1. Hf at the bcc Mo Σ19 (116)[11̄0] symmetric tilt boundary, one impurity atom per 0.61 nm²: r2SCAN (remark: only its sign was checked against measurements) solute-induced change in the work of separation per solute atom in the Rice-Wang model, solute staying where cleavage leaves it (negative = embrittling) 0.67 eV, W_sep(segregated) − W_sep(clean), as-cleaved solute position 0.18 J m-2